Computed values

Task: estimate the r2SCAN+rVV10//rev-vdW-DF2 result for N2O(a) → NO(a) + N(a) on the Rh(111) surface with a preadsorbed chlorine density of 6.0 atoms/nm² (1.01 nm² surface supercell) (remark: not checked against measurements; the slab's lower magnetic state isn't used).
Answer: energy of reaction with all species adsorbed separately -1.10 eV